Calculated properties

[MACE-MPA-0+D3(BJ) (machine-learned potential)] Ga2Al2GeO8 (C2/m): lowest zone-center optical phonon frequency (negative if imaginary) = 111.4 cm-1
[RPBE] Ga8SbAs7 (Fmm2), near configuration (remark: doubtful: it includes the strain energy of another functional's geometry): pair interaction energy (negative = attractive) = -0.049 eV
[DFT (PBEsol)] Heusler VMn2Al (Fm-3m), (110) surface, 6.1 Å thick film (remark: doubtful): γ_surf = 2.76 J m⁻²
[DFT (PBEsol)] defect chalcopyrite CdGa2Te4 (I-4), neutral Cd vacancy, 35-atom cell: computed max. energy gap near E_F = 0.939 eV, computed energy gap between occupied and unoccupied states = 0.000 eV
[MACE-MPA-0 (machine-learned potential)] InAlO3 (R3m): elastic modulus C44 = 102.5 GPa, Poisson's ratio (Voigt–Reuss–Hill average) = 0.297, longitudinal sound velocity v_l (polycrystalline) = 7.186 km s⁻¹, transverse wave speed c_T in a polycrystalline solid = 3.860 km s⁻¹, θ_D from the mean sound velocity = 573.1 K
[DFT-LDA] CrB-type ZrNi, (010) surface, 10.0 Å thick film: DOS near E_F (about ±0.2 eV) = 0.935 states/eV per atom
[SevenNet-l3i5 (machine-learned potential)] Ag3PO4 (P-43n): heat of formation = -1.07 eV atom⁻¹ [observed: formation enthalpy -1.2804 eV/atom]
[Stillinger-Weber (force field)] Cd2Hg3ZnTe6 (cadmium mercury zinc telluride) (Cm): bulk modulus = 44 GPa
[r2SCAN meta-GGA] TiSn3S4TeSe3 (Cm): V/N = 25.5 Å3/atom
[r2SCAN meta-GGA] Ga2NP (P3m1): heat of formation = -0.29 eV atom⁻¹
[HSE06@PBE] In3Al3SbP2As3 (P31m), (10-10) surface, 12.4 Å thick film: computed bandgap = 1.73 eV
[DFT (PBE)] Ru2Si (ruthenium silicide) (Pnma), (001) surface, 7.4 Å thick film: DOS near E_F (about ±0.2 eV) = 0.954 states/eV per atom